{"formula": "Pb₃Ni₂O₄(PO₄)₂", "sg": "C2/m", "xc": "r2SCAN+U", "energy of formation [eV per atom]": -1.7}
{"formula": "HgAl₂PoTe₃", "sg": "Cm", "xc": "r2SCAN+rVV10", "energy of formation [eV per atom]": -0.4}
{"formula": "CeZrAs₄", "sg": "Pmc2₁", "xc": "r2SCAN", "energy of formation [eV per atom]": -1.0}
{"formula": "diruthenium phosphide", "sg": "Fm-3m", "xc": "r2SCAN", "energy of formation [eV per atom]": -0.4}
{"formula": "Mn₂Fe₈C", "sg": "Cmmm", "xc": "r2SCAN", "energy of formation [eV per atom]": 0.1}
{"formula": "Ba₃Sb₂B₄Se₁₀", "sg": "C2", "xc": "r2SCAN+rVV10", "energy of formation [eV per atom]": -0.8}
{"formula": "K3Cu2O4", "sg": "Cmcm", "xc": "r2SCAN", "energy of formation [eV per atom]": -1.2}
{"formula": "CoRuO4", "sg": "I41md", "xc": "r2SCAN", "energy of formation [eV per atom]": -1.2}
{"formula": "KF₂", "sg": "P4/mmm", "xc": "PBE", "energy of formation [eV per atom]": -1.9}
{"formula": "LaAl(BO₃)₂", "sg": "R-3", "xc": "HSE06", "energy of formation [eV per atom]": -3.0}
{"formula": "Cu2SiSe3", "sg": "Cmc21", "xc": "HSEsol", "energy of formation [eV per atom]": -0.4}
{"formula": "lithium selenide", "sg": "F-43m", "xc": "r2SCAN", "energy of formation [eV per atom]": -1.2, "expt.": "Li2Se (Fm-3m): formation enthalpy -434.1 kJ/mol (298 K, average of two measurements, calorimetry)"}